Simulation summary

cubic InP (#216), defect pair of antisite P on the In sublattice and a H interstitial defect, charge +1, C3v symmetry, local vibrational mode: the 2nd highest of 9 found about its light atoms, a bend or wag of H across its bond to P, 2-fold degenerate by r²SCAN (remark: further local modes may be missing) → isotope shift of the harmonic wavenumber (D in place of the defect's H) -211.0 cm-1, harmonic H/D wavenumber ratio (D in place of the defect's H) 1.395
monoclinic HfO2 (#14), defect pair of Ba incorporated on the Hf sublattice and S incorporated on the O sublattice, charge +4, at a 3-fold site of O, C1 symmetry, local vibrational mode: the 2nd highest of 3, mainly a stretch of O-S by r²SCAN (remark: its lab check passed, but had no case like this) → isotope shift of the harmonic wavenumber (³⁴S in place of ³²S at the defect's S) -9.7 cm-1, isotope shift of the harmonic wavenumber (¹⁸O in place of ¹⁶O at an O 1.54 Å from the defect's S) -30.7 cm-1
cubic Y2O3, defect pair of a H interstitial defect and interstitial O, charge +1, C1 symmetry, local vibrational mode: the 3rd highest of 4, mainly a stretch of O-O by r²SCAN (remark: its lab check passed, but had no case like this; the structure may be metastable in r2SCAN) → isotope shift of the harmonic wavenumber (¹⁸O in place of ¹⁶O at the defect's O) -21.4 cm-1, isotope shift of the harmonic wavenumber (¹⁸O in place of ¹⁶O at an O 1.48 Å from the defect's O) -29.1 cm-1
4H-SiC (#186), defect pair of Mg incorporated on the Si sublattice and antisite Si on the C sublattice, 4H polytype, charge +3, Cs symmetry, local vibrational mode: the highest of 4, mainly a stretch of C-Si, in a phonon gap by r²SCAN (remark: its lab check passed, but had no case like this) → isotope shift of the harmonic wavenumber (³⁰Si in place of ²⁸Si at the defect's Si) -2.2 cm-1